At the r²SCAN level, GaScGe2O7 [C2, monoclinic] shows a formation energy of -2.3 eV/atom.
At the PET-OMAD-S (machine-learned potential) level, Ti2W [I4/mmm, tetragonal] shows a formation energy of 0.0 eV/atom.